Calculated properties

When BaSrPbGe (space group No. 5) is calculated with optB86b-vdW, the electronic density of states near the Fermi level (within about 0.4 eV) is 0.453 states/eV per atom.
We ran GFN1-xTB (tight binding) on GeSi3C3Sn (space group No. 156) and found that its electronic density of states near the Fermi level (within about 0.4 eV) is 0.060 states/eV per atom.
When La2Ir4ZnGe3 (space group No. 115) is calculated with optB88-vdW, the electronic density of states near the Fermi level (within about 0.4 eV) is 0.538 states/eV per atom.
We ran BEEF-vdW on Al substituting for Bi in Nb3Bi (space group Pm-3n) (1 in 8) and found that its electronic density of states near the Fermi level (within about 0.4 eV) is 0.932 states/eV per atom.
When the Ir_Rh defect in Sr2Rh2Ga3 (space group No. 12) (substituted fraction x = 1/8) is calculated with HSE06 (remark: doubtful: the cells may differ in a second way, such as a distortion that only some of them made, so their differences needn't come from the stated change), the electronic density of states near the Fermi level (within about 0.4 eV) is 0.318 states/eV per atom.
We ran HSE06 on the neutral H_i defect in Zr3Ni4Ge2Si2 (space group No. 12) (supercell size: 33 atoms) and found that its electronic density of states near the Fermi level (within about 0.4 eV) is 0.278 states/eV per atom.
We ran vdW-DF2 on Sc2Fe3RuC2P2 (space group No. 8) and found that its electronic density of states near the Fermi level (within about 0.4 eV) is 0.558 states/eV per atom.
We ran SCAN+rVV10 on the Mo_Sb defect in Ba3MnSb2O9 (space group No. 164) (substituted fraction x = 1/4) and found that its electronic density of states near the Fermi level (within about 0.4 eV) is 0.109 states/eV per atom, its spin polarization near the Fermi level is 73.30 %, its total magnetization of the cell is 10.71 μB and its largest atomic spin magnetic moment is 4.435 μB.
We ran PBEsol on a neutral Au vacancy in Sc3AuO (space group I4/mcm) (30-atom cell) and found that its electronic density of states near the Fermi level (within about 0.4 eV) is 0.602 states/eV per atom.
We ran HSE06 on the neutral V_Sn defect in Ba2SnBiO6 (space group No. 225) (supercell size: 40 atoms) and found that its electronic density of states near the Fermi level (within about 0.4 eV) is 0.000 states/eV per atom.
When the neutral In_i defect in Sc6InS4 (space group No. 11) (supercell size: 44 atoms) is calculated with HSE06, the electronic density of states near the Fermi level (within about 0.4 eV) is 0.442 states/eV per atom.
When the Ga_Sn defect (site 2 of 2) in CaLaRu2Sn2 (space group No. 99) (substituted fraction x = 1/8) is calculated with SCAN, the electronic density of states near the Fermi level (within about 0.4 eV) is 0.494 states/eV per atom.
When Ba3LaTi4O12 (space group No. 123) is calculated with HSE06, the electronic density of states near the Fermi level (within about 0.4 eV) is 0.174 states/eV per atom.
We ran rev-vdW-DF2 on Si substituting for As in Al4N2PAs (space group P3m1) (1 in 4) and found that its electronic density of states near the Fermi level (within about 0.4 eV) is 0.083 states/eV per atom.
We ran AM05 on Sc6CuTe2 (space group No. 189) and found that its electronic density of states near the Fermi level (within about 0.4 eV) is 1.153 states/eV per atom.
We ran HSE06 on a neutral C vacancy in Hf4Ti2CN5 (space group P3m1) (48-atom cell) and found that its electronic density of states near the Fermi level (within about 0.4 eV) is 0.268 states/eV per atom.
We ran r2SCAN on Cd substituting for Al in YbAl2 (space group Fd-3m) (1 in 16) (remark: doubtful) and found that its electronic density of states near the Fermi level (within about 0.4 eV) is 3.158 states/eV per atom.
When Rh2PdSb (space group I4/mmm) is calculated with AM05, the electronic density of states near the Fermi level (within about 0.4 eV) is 0.971 states/eV per atom.
We ran HSE06 on the Ga_Fe defect in L12 Fe3Ge (substituted fraction x = 1/24) and found that its electronic density of states near the Fermi level (within about 0.4 eV) is 0.281 states/eV per atom, its spin polarization near the Fermi level is -22.77 %, its total magnetization of the cell is 65.42 μB and its largest atomic spin magnetic moment is 3.033 μB.
We ran TASK on MgScCo4B4 (space group No. 123) and found that its electronic density of states near the Fermi level (within about 0.4 eV) is 0.367 states/eV per atom.
When Sn6Ge5Si (space group No. 156) is calculated with HSE06, the electronic density of states near the Fermi level (within about 0.4 eV) is 0.101 states/eV per atom.
We ran PBEsol on the Ni_Ir defect in Y5Ir3 (space group No. 193) (substituted fraction x = 1/12) and found that its electronic density of states near the Fermi level (within about 0.4 eV) is 0.724 states/eV per atom.
We ran r2SCAN on a neutral Zr vacancy in Li2MnZrSe4 (space group P2/m) (32-atom cell) (remark: not the ground state) and found that its electronic density of states near the Fermi level (within about 0.4 eV) is 0.284 states/eV per atom, its spin polarization near the Fermi level is 83.97 %, its total magnetization of the cell is 16 μB and its largest atomic spin magnetic moment is 4.108 μB.
When the neutral V_Sn defect (4-fold site) in Ca2Pt4ZnSn3 (space group No. 115) (supercell size: 30 atoms) is calculated with HSE06, the electronic density of states near the Fermi level (within about 0.4 eV) is 0.407 states/eV per atom.
When NiCu6 (space group No. 2) is calculated with vdW-DF, the electronic density of states near the Fermi level (within about 0.4 eV) is 0.453 states/eV per atom.
We ran r2SCAN+D3(BJ) on the neutral V_Pt defect (next to 3 Se and 3 Te) in Hf2Pt2Se5Te3 (space group No. 6) (supercell size: 24 atoms) and found that its electronic density of states near the Fermi level (within about 0.4 eV) is 0.229 states/eV per atom.
We ran HSE06 on Hf5Te4 (space group I4/m) and found that its electronic density of states near the Fermi level (within about 0.4 eV) is 0.447 states/eV per atom.
We ran r2SCAN on the P_C defect in Sc8C3Se3O (space group No. 166) (substituted fraction x = 1/6) and found that its electronic density of states near the Fermi level (within about 0.4 eV) is 0.372 states/eV per atom.
When La3Rh2In2Ga (space group No. 38) is calculated with r2SCAN, the electronic density of states near the Fermi level (within about 0.4 eV) is 0.714 states/eV per atom, the Hill-averaged shear modulus GH is 20.84 GPa, the E_VRH is 56.16 GPa, the largest normal-mode wavenumber at the simulation cell's Brillouin-zone center is 165.4 cm^-1, the Poisson's ratio (Voigt–Reuss–Hill average) is 0.347 and the longitudinal wave speed cL in a polycrystal is 3.414 km/s.
We ran PBEsol on the Ca_Fe defect in L12 Ni3Fe (space group No. 221) (substituted fraction x = 1/8) and found that its electronic density of states near the Fermi level (within about 0.4 eV) is 0.812 states/eV per atom, its spin polarization near the Fermi level is -51.23 %, its total magnetization of the cell is 33.77 μB and its largest atomic spin magnetic moment is 2.871 μB.
When Ti3Mo4RuN8 (space group No. 8) is calculated with AM05, the electronic density of states near the Fermi level (within about 0.4 eV) is 0.367 states/eV per atom.
When LaIr2Al3 (space group No. 63) is calculated with HSE06, the electronic density of states near the Fermi level (within about 0.4 eV) is 0.378 states/eV per atom.